a-InGaZnO4 obtained at a quenching rate of 3 K ps⁻¹, O atom (bonded to 1 In and 2 Ga; 3.17 Å from the defect) at an O vacancy holding one H (charge -1; as H on metal; the missing O was bonded to 2 In and 1 Ga; nearest metals Ga at 1.7 Å, In at 1.8 Å, In at 2.2 Å, Ga at 3.3 Å and Zn at 3.5 Å)
functional: HSE06 on r2SCAN geometries
remark: such values missed their lab check; a learned potential made the glass; it may ionize in a larger cell; metals trap two of the electrons, and in HSE06 such forms are almost never as stable as charge +1
quadrupole coupling C_Q of ¹⁷O: 5.80 MHz